Computed values

r2SCAN predicts that hexagonal AgZrSi (P-6m2, #187) has a volume-specific absorption cross-section σ_abs/V of a small sphere in H₂O (400–700 nm) of 12 μm²/μm³ and a volume-specific absorption cross-section σ_abs/V of a small sphere in H₂O (700–1350 nm) of 4.0 μm²/μm³.
r2SCAN+U+rVV10 gives tetragonal MoRb2OBr5 (I4mm, #107) an atomic volume of 30.6 Å³ per atom.
r2SCAN predicts that tetragonal Al4Ca9 (I4/m, #87) has an average Bader volume of Ca of 18.5 Å^3 and an average Bader volume of Al of 59.3 Å^3.
r2SCAN gives orthorhombic Al3TbSrO7 (Cmm2, #35) an electric field gradient V_zz at Sr of -7.47 ×10²¹ V/m², a η_Q(Sr) of 0.53, a Sr NQCC (absolute value) of 55.1 MHz and a highest ν_NQR(Sr) of 8.97 MHz.